DFT results

rhombohedral AlLaO3, Ca_La–Hf_Al complex by HSE06 hybrid DFT -> binding energy E_b for (Ca_La-Hf_Al) (q = +1) formed from Ca_La (q = 0) + Hf_Al (q = +1) (positive means attraction) 0.15 eV, binding energy E_b for (Ca_La-Hf_Al) (q = 0) formed from Ca_La (q = -1) + Hf_Al (q = +1) (positive means attraction) 0.24 eV